{"formula": "near-interfacial V_O in model 2 of an amorphous SiO₂/InGaZnO₄ bilayer, both layers amorphous", "case": "at a depth of 6.6 Å in amorphous InGaZnO₄ from interface 1", "xc": "HSE06 hybrid DFT", "remark": "one site in one model; the glass itself may hold the carrier; a nearby site is lower; a lower state of another sort isn't counted; a lower structure may be missing; this method missed its lab check", "trap energy ET − EV for the +2/0 transition, with respect to the a-InGaZnO₄ valence band [eV]": 2.26}
{"formula": "amorphous In-Ga-Zn oxide (In:Ga:Zn = 3:1:1)", "case": "In atom (bonded to 5 O; to 6 O without the defect; 2.76 Å from the defect) at an O vacancy (charge 0; the missing O was bonded to 3 In and 1 Ga; nearest metals In at 1.7 Å, Ga at 1.7 Å, In at 2.6 Å, In at 2.8 Å and In at 3.5 Å)", "xc": "r2SCAN meta-GGA", "remark": "not checked against measurements; a learned potential made the glass; with the core hole its sign may differ", "initial-state chemical shift of the In 1s binding energy from its mean in the defect-free film [eV]": 0.05, "initial-state In 1s core-level shift (CLS) from the same atom's binding energy in the pristine structure [eV]": 0.26}
{"formula": "bond scission of adsorbed AlH₂(CH₃O) that gives AlH₂* and CH₃O* on the Al-terminated (110) surface of Al₃Ta", "xc": "rev-vdW-DF2", "remark": "this method missed its lab check; the top lies below the separated reactants or products", "activation energy from the adsorbed reactant [eV]": 0.47, "apparent activation barrier, referenced to the gas-phase reactant [eV]": -2.02}
{"formula": "gaseous POCl⁻", "case": "doublet, anion of: chlorooxophosphorus", "xc": "ωB97X-D3(BJ)", "Hirshfeld charge on P [e]": -0.12, "Hirshfeld charge on O [e]": -0.48, "Hirshfeld charge on Cl [e]": -0.41, "Hirshfeld spin density on P": 0.71, "Hirshfeld spin density on O": 0.23, "Hirshfeld spin density on Cl": 0.06}
{"formula": "the reactant complex of the gas-phase protolysis Cu(Me-amd) + HI → CuI + HMe-amd", "case": "singlet; HMe-amd: N,N'-dimethylacetamidine, Me-amd: N,N'-dimethylacetamidinate", "xc": "ωB97M-V//ωB97X-D3(BJ)", "remark": "not checked against measurements", "enthalpy at 298 K with respect to the infinitely separated reactants [kJ/mol]": -83.5}
{"formula": "underdense amorphous InGaZnO₄ of density 4.75 g/cm³", "case": "Ga atom (with a share of the trapped electrons; neighbours O at 1.89, 1.93 and 1.94 Å; nearest metal Zn at 2.82 Å; 1.9 Å from the defect) at an O vacancy (charge 0; the missing O was bonded to 2 In, 1 Ga and 1 Zn; nearest metals Zn at 1.8 Å, Ga at 1.9 Å, In at 2.6 Å, In at 2.6 Å and Ga at 3.3 Å)", "xc": "HSE06 on r²SCAN geometries", "remark": "such values missed their lab check; a learned potential made the glass; the sign means little, as η is near 1", "⁷¹Ga quadrupole coupling constant (C_Q) [MHz]": -13.3, "ηQ": 1}
{"formula": "bare, unpassivated (10-10) AlN", "case": "Cl atom (bonded to Mo) of intact adsorbed MoO2Cl2, θ = 1.08 nm⁻²", "xc": "r²SCAN on r²SCAN+rVV10 geometries", "remark": "partly dissociated, with a bond stretched by over 18%; at best metastable, as a reacted form is lower; less sure, as electrons probably drifted into a level that the hole pulls down", "Cl Bader charge (core-hole state, incl. hole charge) [e]": 0.12, "ΔN_Bader of the adsorbate (core-hole state minus ground state, overestimates charge transfer)": 0.35}
{"formula": "isolated system of one neutral nitrogen atom and one neutral krypton atom", "case": "zero of energy at infinitely separated atoms, lowest electronic state obtained", "xc": "scalar-relativistic MP2", "remark": "not checked against measurements", "V(r = 0.4 Å) [eV]": 1028.0, "V(r = 0.45 Å) [eV]": 743.2, "V(r = 0.6 Å) [eV]": 324.6, "V(r = 0.7 Å) [eV]": 200.2, "V(r = 0.8 Å) [eV]": 123.0, "V(r = 0.9 Å) [eV]": 74.73}
{"formula": "amorphous phase of In-Ga-Zn-O with 1:1:2 cation stoichiometry", "case": "In atom (bonded to 5 O; to 6 O without the defect; 2.52 Å from the defect) at interstitial H (charge +1; as a hydroxyl; nearest metals Zn at 2.3 Å, In at 2.5 Å, Zn at 2.6 Å, In at 2.7 Å and Zn at 3.2 Å)", "xc": "HSE06 on r²SCAN geometries", "remark": "such values missed their lab check, which had only other elements; a learned potential made the glass", "quadrupole coupling constant C_Q of ¹¹⁵In [MHz]": 258}
{"formula": "amorphous In-Ga oxide (In:Ga = 1:1)", "case": "O atom (bonded to 3 In and 1 Ga at 2.03 to 2.29 Å), defect-free, quenched sample 1", "xc": "LAK on r²SCAN geometries", "remark": "such values missed their lab check; a learned potential made the glass", "¹⁷O C_Q [MHz]": -1.63}
{"formula": "the aqueous cleavage of the Si-Sn bond of SiH3-SnH3 (a cluster model of SiGeSn) by F⁻", "case": "3 further explicit waters, etchant at 1 mol/L, associative path", "xc": "r²SCAN-D4/SMD//B3LYP-D4", "remark": "this method missed its lab check; no saddle was found, so a constrained structure stands in for it", "relative free energy of TS2 at 25 °C (Si-Sn cleavage, separated reactants taken as zero) [kJ/mol]": 39.3, "G(TS3, Si-O forming) − G(separated reactants) at 25 °C [kJ/mol]": 32.1}
{"formula": "amorphous HfO₂ film surface with an areal OH density of 6.7/nm²", "case": "methanesulfonic acid adsorbed, surface cell area 1.19 nm²", "xc": "transition-state theory on r²SCAN+rVV10", "remark": "not checked against measurements; one patch of a glass that a learned potential made", "Arrhenius desorption activation energy of the intact molecule at 250 °C [eV]": 1.15, "log10 of the pre-exponential for desorption of the adsorbed molecule without reaction, in s⁻¹, at 250 °C": 17.8, "150 °C rate constant for desorption as the intact molecule, as log10(k/s⁻¹)": 4.2, "250 °C rate constant for desorption as the intact molecule, as log10(k/s⁻¹)": 6.8, "350 °C rate constant for desorption as the intact molecule, as log10(k/s⁻¹)": 8.6, "450 °C rate constant for desorption as the intact molecule, as log10(k/s⁻¹)": 9.8}
{"formula": "α-Al2O3", "sg": "R-3c", "case": "Mo on Al's site, neutral, 3 unpaired electrons, 1e20 defects/cm³, averaged over directions", "xc": "r²SCAN + T-matrix and Boltzmann transport", "remark": "this method missed its lab check; leaves out scattering by the defect's spin or reorientation", "phonon heat conductivity at a temperature of 200 K [W/m-K]": 50.7, "phonon heat conductivity at a temperature of 400 K [W/m-K]": 22.4, "phonon heat conductivity at a temperature of 600 K [W/m-K]": 15.2}
{"formula": "reaction H₂O + GeCl(OH)₂(OGeH₃) → GeH₃(OH) + GeCl(OH)₃ in aqueous solution", "case": "1 molar in pure water, molecules treated as undissociated, explicit solvent omitted", "xc": "PBE0-D3(BJ)/SMD//B3LYP-D4", "remark": "checked against only a few measurements", "ΔrG(25 °C) [kJ/mol]": -2.5}
{"formula": "SiH₃SiH₂SiH₂ on the Co/Si-terminated (100) surface of CoSi", "xc": "rev-vdW-DF2", "remark": "this method missed its lab check; an adsorbate has partly split; some starts fell apart, so it may be short-lived", "ΔE_form (ref. SiH₄(g) and H₂(g)) [eV]": -3.41}
{"formula": "free-standing (100) slab of polar orthorhombic (Pca21) Hf₀.₅Zr₀.₅O₂ with 6 cation layers", "case": "polar axis c, Hf and Zr in alternate planes, 1×2 cell, bare, doped with 1 Sr for Hf and 1 O vacancy per 51 Å² cell, dopants in the middle layers", "xc": "r²SCAN+rVV10", "remark": "not checked against measurements; its sign can depend on which middle layer the dopants took", "change with doping in E_vac(high) − E_vac(low), with high and low denoting the faces as ranked before doping [eV]": -0.61}
{"formula": "As dangling bond (back-bonded to two Ga and one In) with added F near the Al₂O₃/In₀.₅Ga₀.₅As(110) interface", "case": "0.6 Å into the In₀.₅Ga₀.₅As from interface 1, its upper (110) face against Al₂O₃", "xc": "HSE06 hybrid DFT", "remark": "one site in one model; the passivant doesn't stay bonded at the defect; the defect moves or rebonds away from this site", "net spin moment of the cell at charge -2 [μ_B]": 0.00, "shortest bond length of the F atom, to Al, charge state -2 [Å]": 1.789, "IAO partial charge on F (charge state -2) [e]": -0.57}
{"formula": "aqueous oxidation of the Si-Si bond of Si(GeH3)(SiH3)(OH)-SiH3 (a cluster model of SiGe) by peracetic acid", "case": "3 extra explicit H2O, [etchant] = 1 M, multistep oxidation pathway", "xc": "PBE0-D3(BJ)/SMD//B3LYP-D4", "remark": "this method missed its lab check; the change with temperature is unreliable", "base-10 logarithm of the per-bond Eyring rate in s⁻¹ at 80 °C and an etchant concentration of 1 mol L⁻¹": -0.8}
{"formula": "zirconium mononitride", "sg": "Fm-3m, cubic", "case": "freestanding [111]-oriented nanowire, 0.62 nm in diameter,, 20 atoms per unit cell, composition Zr₁₀N₁₀, T = 300 K, transport along the wire axis", "xc": "RPBE on rescaled r²SCAN geometries", "remark": "not checked against measurements", "ballistic conductance Gb with EF shifted by -0.2 eV [G₀]": 0.749, "ballistic conductance Gb with EF shifted by -0.1 eV [G₀]": 0.855, "ballistic conductance Gb with EF shifted by +0.1 eV [G₀]": 1.19, "ballistic conductance Gb with EF shifted by +0.2 eV [G₀]": 1.57}
{"formula": "wurtzite gallium(III) nitride", "sg": "P6₃mc, hexagonal", "case": "ruthenium-for-gallium substitution, energetically preferred configuration in each charge state", "xc": "HSE06 hybrid DFT", "remark": "not checked against measurements", "formation energy change ΔE_form at the VBM for defect charge +1 and a -1.5% hydrostatic change in cell volume [meV]": 50, "formation energy change ΔE_form at the VBM for defect charge +1 and a +1.5% hydrostatic change in cell volume [meV]": -47, "strain-induced shift in formation energy under -2% in-plane biaxial strain on (001), q = +1, EF = E_VBM [meV]": 189, "strain-induced shift in formation energy under +2% in-plane biaxial strain on (001), q = +1, EF = E_VBM [meV]": -47, "strain-induced shift in formation energy for the lowest-energy defect orientation, uniaxial stress along [100], -1% strain, q = +1, EF = E_VBM [meV]": 69, "strain-induced shift in formation energy for the lowest-energy defect orientation, uniaxial stress along [100], +1% strain, q = +1, EF = E_VBM [meV]": 4}
{"formula": "amorphous In-Ga-Zn oxide (In:Ga:Zn = 4:1:1)", "case": "In atom (bonded to 6 O; 3.87 Å from the defect) at an O vacancy (charge +2; the missing O was bonded to 2 In and 2 Zn; nearest metals In at 2.0 Å, Zn at 2.4 Å, In at 2.7 Å, Zn at 2.8 Å and In at 3.4 Å)", "xc": "r2SCAN meta-GGA", "remark": "not checked against measurements; a learned potential made the glass; includes a lasting rearrangement of the glass; without the cell's charged background, about 0.2 eV higher per unit of positive charge; with the core hole its sign may differ", "initial-state chemical shift of the In 1s binding energy from its mean in the defect-free film [eV]": -0.41, "initial-state In 1s core-level shift (CLS) from the same atom's binding energy in the pristine structure [eV]": 0.02}
{"formula": "wurtzite GaN alloyed with Sc at 12.5% of the cation sites", "case": "zero stress, one Ga₄₂Sc₆N₄₈ special quasirandom structure (SQS), single-domain", "xc": "HSE06 hybrid DFT", "remark": "not checked against measurements", "piezoelectric coefficient e33 [C/m2]": 1.05, "piezoelectric coefficient e31 [C/m2]": -0.46, "piezoelectric coefficient e15 [C/m2]": -0.28, "e31,f [C/m2]": -0.81}
{"formula": "bare Cu(111) surface", "case": "reaction Hf(NMe2)4 → C8H23HfN4* + H* (by C-H scission; Hf(NMe2)4 = tetrakis(dimethylamido)hafnium) at a full inhibitor layer of CF3COOH (bound by CF3COOH → C2O2F3* + ½ H2; 6.1 per nm²), 1.48 nm² supercell, gas pressure 10 Pa", "xc": "transition-state theory on rev-vdW-DF2//r²SCAN+rVV10", "remark": "not checked against measurements; a higher saddle may lie on the way; a product has no bond to the surface, and might desorb; a surface atom is drawn up, over an unknown barrier; an unconfirmed saddle; the adsorbed precursor is ionized, so this holds only at about one per cell; the inhibitors move aside, over an unknown barrier; with estimated vibrations", "log10 of net reaction events per site per second at 150 °C, disregarding competing reactions": -34.2, "log10 of net reaction events per site per second at 250 °C, disregarding competing reactions": -28.7, "log10 of net reaction events per site per second at 350 °C, disregarding competing reactions": -24.9}
{"formula": "gas-phase reaction [Al(iBu)3]2 → 2 Al(iBu)3", "xc": "PBE0-D3(BJ)", "dissociation enthalpy (T = 298 K) [kJ/mol]": 78.0, "entropy change of the reaction at 298 K and 1 bar [J/(mol K)]": 222}
{"formula": "decomposition CH₃NHCH₂* → CH₃NHCH* + H* over Ni-terminated δ-Ni₂Si(100), indexed with b < a < c", "xc": "harmonic transition-state theory on rev-vdW-DF2", "remark": "this method missed its lab check on barriers", "log10 of the rate constant of the forward reaction in s⁻¹ at 200 °C": 6.7, "log10 of the rate constant of the forward reaction in s⁻¹ at 300 °C": 7.9, "log10 of the rate constant of the forward reaction in s⁻¹ at 400 °C": 8.7, "base-10 logarithm of the per-site reverse rate constant in s⁻¹ at 300 °C and unit coverages": 9.3}
{"formula": "polar o-HfO₂ with 6.25% of the cations replaced by Sm and 1.56% of the O sites left vacant as compensation", "case": "fully relaxed, one Hf₃₀Sm₂O₆₃ special quasirandom structure (SQS), single-domain, x_1 along the long axis and x_3 along P, with P referenced to fluorite", "xc": "HSE06 hybrid DFT", "remark": "not checked against measurements", "elastic constant C44 [GPa]": 92, "elastic constant C55 [GPa]": 77, "elastic constant C66 [GPa]": 117}
{"formula": "(111) surface of CdF₂", "case": "reaction Cd* + F* + SiCl4(g) → CdCl* + SiFCl3(g) at a top Cd atom (originally bonded to 7 F), 1.50 nm² supercell", "xc": "r²SCAN+rVV10", "remark": "not checked against measurements", "reaction energy of the ligand uptake step [eV]": -1.31}
{"formula": "gaseous Ir(acac)", "case": "name: (acetylacetonato)iridium", "xc": "ωB97M-V//ωB97X-D3(BJ)", "remark": "a ground state's spin is unsure", "energy of the optimised anion relative to the vertically formed anion [eV]": -0.38}
{"formula": "gaseous InH3(NH3)", "xc": "PBE0-D3(BJ)", "interatomic distance between the central indium atom and the hydrogen atom of the ligand [Å]": 1.737, "interatomic distance between the central indium atom and the nitrogen atom of the ligand [Å]": 2.393, "intrinsic atomic orbital charge on the central In [e]": 0.41, "q_Bader(In), central atom [e]": 1.12}
{"formula": "titanium disilicide", "sg": "Cmcm, orthorhombic", "case": "off-center substitutional Cl at the Ti site", "xc": "PBEsol + defect scattering theory", "remark": "not checked against measurements", "average residual resistivity per at.% over crystal directions, dilute limit [μΩ cm per at.%]": 89.2}
{"formula": "aqueous-phase hydrolysis of the Ge-O linkage by H₃O⁺ in the GeH₂(SiH₃)-OH cluster representing SiGe", "case": "1 M etchant, 3 more waters treated explicitly, associative channel", "xc": "DLPNO-CCSD(T)/CBS//B3LYP-D4 plus ωB97M-V/SMD solvation", "remark": "this method missed its lab check", "largest free energy barrier at 25 °C measured from the reactants or any preceding minimum [kJ/mol]": 38.1, "base-10 logarithm of the per-bond Eyring rate in s⁻¹ at 25 °C and an etchant concentration of 1 mol L⁻¹": 6.1}
{"formula": "dissociation of adsorbed SiHBr into adsorbed SiH and Br on Mo(321)", "xc": "r²SCAN+rVV10//rev-vdW-DF2", "remark": "not checked against measurements", "ΔrE for separately adsorbed species [eV]": -1.28}